sandwich of non-crystalline ZrO₂ between TiN(001) slabs (oxygen content raised by 5.2 atoms per nm²), N on O's site (2.0 Å into the amorphous ZrO2 from the electrode's outer plane; nearest its centre are N at 0.0 Å, Ti at 1.8 Å and Zr at 2.1 Å) in a stack
functional: PBEsol on r²SCAN geometries
remark: atoms' shifts narrowly missed their lab check; one small model of the interface
Ti 2p ΔBE due to the defect (initial state, single atom, r = 1.8 Å from the defect centre): -0.84 eV
Zr 3d ΔBE due to the defect (initial state, single atom, r = 2.1 Å from the defect centre): -0.38 eV
Zr 3d ΔBE due to the defect (initial state, single atom, r = 2.2 Å from the defect centre): -0.31 eV
O 1s ΔBE due to the defect (initial state, single atom, r = 2.6 Å from the defect centre): -0.08 eV
O 1s ΔBE due to the defect (initial state, single atom, r = 2.8 Å from the defect centre): -0.08 eV
O 1s ΔBE due to the defect (initial state, single atom, r = 2.9 Å from the defect centre): -0.07 eV